Simulation summary

Within DD-PBE0 on HSE06 geometries, Mg on Hf's site next to Sc on Hf's site in monoclinic HfO2 (space group P21/c) (charge 0, spin 1/2, about C1 symmetry, nucleus: Sc with 7 O at 2.10 to 2.28 Å, part of the defect, 2.28 Å from the atom with the most spin) (remark: transition-metal guests' couplings missed their lab check) is found to have a ⁴⁵Sc isotropic hfc constant of -3.80 MHz and a ⁴⁵Sc dipolar hyperfine coupling constant T (A<sub>∥</sub> = a<sub>iso</sub> + 2T) of 0.92 MHz.